Calculated properties

Crystal	Symmetry	System	Method	Result
Fe3RuCu2Al6	I4mm	-	r²SCAN	formation energy -0.29 eV per atom
MgZnO2	Cmmm	+0.75% biaxial strain in the (001) plane	rigid-ion Morse (force field)	energy relative to the unstrained cell 0.415 meV/atom; mean in-plane stress, positive in tension 0.747 GPa
scandium indium sulfide (ScInS2)	R-3m	ε_biax = -1.5% in the (0001) plane	HSE06	volume 22.3 Å³ per atom
KAsF4	C2	ε_biax = +1.5% in the (001) plane	r2SCAN+D3(BJ)-ATM	energy relative to the unstrained cell 0.672 meV/atom; mean in-plane stress, positive in tension 0.418 GPa